Simulation summary

## the gas-phase dissociative ionization e⁻ + SiEtF → SiEt + F⁺ + 2 e⁻
r2SCAN-D4//ωB97X-D3(BJ) results
remark: not checked against measurements
thermochemical threshold at 0 K: 23.72 eV

## layered hexagonal (held flat) AlN with La on 16.7% of the cation sites, clamped to the wurtzite phase's (0001) plane at +2% biaxial strain, one quasi-random Al40La8N48 cell
LDA results
remark: not checked against measurements
lattice parameter a: 3.289 Å
c: 4.746 Å